Computed values

gaseous CH3C(CH2)CH3, at 10 Pa with 100 Pa N2 as the bath gas / unimolecular rate theory on CCSD(T)//PBE0-D3(BJ) (remark: the same calculation in ωB97M-V missed its lab check on main-group rates; faster routes may be missing) / decadic logarithm of the maximum total rate coefficient for single-step unimolecular decomposition in s⁻¹ at 100 °C -34.9 / decadic logarithm of the maximum total rate coefficient for single-step unimolecular decomposition in s⁻¹ at 200 °C -23.9 / decadic logarithm of the maximum total rate coefficient for single-step unimolecular decomposition in s⁻¹ at 300 °C -16.7 / decadic logarithm of the maximum total rate coefficient for single-step unimolecular decomposition in s⁻¹ at 400 °C -11.7
gaseous Sc(Me-amd)3, 10 Pa in 100 Pa of N2, Me-amd: N,N'-dimethylacetamidinate / unimolecular rate theory on PBE0-D3(BJ) (remark: the same calculation in ωB97M-V missed its lab check on main-group rates) / decadic logarithm of the maximum total rate coefficient for single-step unimolecular decomposition in s⁻¹ at 100 °C -18.9 / decadic logarithm of the maximum total rate coefficient for single-step unimolecular decomposition in s⁻¹ at 200 °C -10.9 / decadic logarithm of the maximum total rate coefficient for single-step unimolecular decomposition in s⁻¹ at 300 °C -5.7 / decadic logarithm of the maximum total rate coefficient for single-step unimolecular decomposition in s⁻¹ at 400 °C -2.0